Simulation summary

Crystal  Symmetry  Method  Remark  Energy of mixing ΔE_mix (reference states: Rb₂WClBr₅ and Rb₂WClI₅, both in space group I4mm) [meV/atom]
Rb2WClI2Br3  Fmm2  optB88-vdW  doubtful: it includes the strain energy of another functional's geometry  5.523